compound	symmetry	system	theory	remark	result
GaP	-	O replacing P neighboring Si replacing Ga, charge +1, spin 1/2, about Cs symmetry, nucleus: Ga with 4 P at 2.36 to 2.38 Å, 3.8 Å from the atom with the most spin, mean of 2 alike	DD-PBE0 on HSE06 geometries	this charge is never the stable one	Voronoi atomic spin population ρ 0.013 electrons
TaB2	No. 191	diffusion of interstitial Mo	HSE06 on r2SCAN geometries	not checked against measurements; a hybrid on so coarse a k-mesh is unreliable in a metal	activation energy for migration within the (001) plane 2.83 eV
corundum (Al2O3)	-	C replacing Al neighboring Ge replacing Al, charge -1, spin 1/2, about C3 symmetry, nucleus: Al with 6 O at 1.84 to 1.98 Å, 3.1 Å from the atom with the most spin, mean of 3 alike	HSE06	this charge is never the stable one; the isotropic part lacks core polarization	smallest-magnitude principal value of the ²⁷Al hyperfine tensor 3.55 MHz; ²⁷Al principal hyperfine constant A_ii (middle in magnitude) 3.86 MHz; largest-magnitude principal component of A(²⁷Al) 5.70 MHz
amorphous SiO2 with 4.1 OH groups/nm²	-	Cl atom (bonded to Nb; Cl-Nb 2.33 Å; one of 4 alike) of intact adsorbed NbCl5, coverage 0.69 per nm²	PBEsol ΔSCF on r2SCAN+rVV10 geometries	not checked against measurements; one small patch, and a learned potential made the glass; the surface is metastable, as it has a lower form	ΔBE Cl 2p3/2 vs. gaseous NbCl5 reference averaged over 5 Cl atoms bonded to Nb -1.37 eV
N_2O≡Si• dangling bond with added H, near the Si2N2O/Si(001) interface	-	3.4 Å into the amorphous Si2N2O from interface 2	r2SCAN	one site in one model; this method missed its lab check	Si–H separation at charge state 0 1.432 Å; ν̃_harm(Si-H), charge state 0 2562 cm^-1; anharmonic Si–H stretching frequency, charge state 0 2514 cm^-1; harmonic ν(Si-D) at q = 0 1843 cm^-1; anharmonically corrected Si-D stretch wavenumber for charge state 0 1818 cm^-1
4H-SiC	-	Ga replacing Si neighboring Mg replacing Si, 4H polytype, charge 0, spin 3/2, on the hexagonal site of Si and the quasi-cubic site of Si, about Cs symmetry, nucleus: C with 3 Si at 1.86 Å and 1 Mg at 2.17 Å, 3.34 Å from the atom with the most spin	HSE06	-	isotropic ¹³C hyperfine coupling constant 15.4 MHz; dipolar part of the ¹³C hyperfine interaction, (A∥ − A_iso)/2 12.6 MHz; Voronoi atomic spin population ρ 0.408 electrons; s contribution to the site's PAW-sphere spin magnetisation 0.014 electrons; local p-channel spin population (PAW-sphere projection) 0.221 electrons
ZrSi2	Cmcm	C49 structure, axes c < a < b, in tension along [001], other stresses relaxed	r2SCAN	-	interatomic distance for the most elongated Si–Si neighbor pair under 0% tensile strain 2.390 Å; interatomic distance for the most elongated Si–Si neighbor pair under 1% tensile strain 2.400 Å; interatomic distance for the most elongated Si–Si neighbor pair under 2.5% tensile strain 2.415 Å; interatomic distance for the most elongated Si–Si neighbor pair under 5% tensile strain 2.442 Å; interatomic distance for the most elongated Si–Si neighbor pair under 7.5% tensile strain 2.466 Å
amorphous indium gallium zinc oxide with an atomic ratio of In:Ga:Zn = 3:1:2	-	O atom (bonded to 3 In and 1 Zn; 1.93 Å from the defect) at interstitial H (charge -1; as a hydroxyl; nearest metals In at 2.5 Å, In at 2.6 Å, Zn at 2.6 Å, Zn at 2.7 Å and Zn at 2.7 Å)	r2SCAN	such values missed their lab check; a learned potential made the glass; metals trap two of the electrons, and in HSE06 such forms are almost never as stable as charge +1; includes a lasting rearrangement of the glass	¹⁷O NMR quadrupolar coupling parameter C_Q -2.23 MHz; EFG asymmetry parameter η 0.73
chlorine-passivated germanium (001) surface with 2×1 periodicity	-	reaction AsH3(g) + Cl* → AsH2* + HCl(g) (exchange with a surface group; the two bonds swap partners) at a surface Sn atom next to Ge, 2.56 nm² cell	rev-vdW-DF2//r2SCAN+rVV10	not checked against measurements	adsorption energy before reaction (negative if bound) -0.16 eV; energy of reaction between isolated reactants and isolated products -0.12 eV; reaction energy to the adsorbed product state, referenced to the separated reactants, before desorption -0.16 eV; energy needed to release the adsorbed product into the gas phase 0.04 eV
free-standing slab model of the anatase (I41/amd) TiO2 (101) surface containing 6 cation layers	-	2×1 cell, bare, doped with 1 Ba for Ti and 1 O vacancy per 39 Å² cell, dopants in the middle layers	one-shot HSE06 on r2SCAN+rVV10 orbitals and geometries	not checked against measurements; the k-mesh can miss a band edge	ionisation energy I measured to the upper of the slab's two vacuum levels 8.42 eV; ionization energy of the surface with the lower vacuum level 8.01 eV
GaAs	-	As on the Ga site neighboring Zn replacing Ga, in its lowest form at each charge	HSE06	-	lowest eigenvalue of the elastic dipole tensor in charge state 0 (positive for lattice expansion) 1.6 eV; median of the three elastic dipole tensor eigenvalues for the defect with charge 0 (positive when the crystal tends to expand) 3.3 eV; elastic dipole tensor, max. principal value (q = 0, > 0 for expansion) 3.6 eV
aminated monoclinic HfO2(001), with 3.8 bridging NH2 and 3.8 bridging OH per nm², then modified (NH2 replaced by Cl: 0.9 per nm²)	-	recoil ejection of HfCl from the surface, kick along the outward normal to the group HfCl as a whole, which has 5 Hf-O bonds to the surface and whose Hf lies 2.54 Å below the highest atom, 1.06 nm² cell at 0 K	r2SCAN molecular dynamics	not checked against measurements; it probably comes clear as an ion, and the cost of making it neutral is counted; may be off, as the trajectory didn't conserve energy well	estimated kinetic energy of outward center-of-mass motion of escaped HfClO2 for a recoil of 17.14 eV 0.29 eV